HSE06 hybrid DFT predicts that CsRb2AsF6 (#146) (in the CsRb2SbF6 lattice) (remark: without LO-TO splitting) has an ω_max(Γ) of 516 cm^-1.
DFT (PBEsol) predicts that W2SiGe3 (Amm2) (remark: without LO-TO splitting) has an ω_max(Γ) of 348 cm^-1.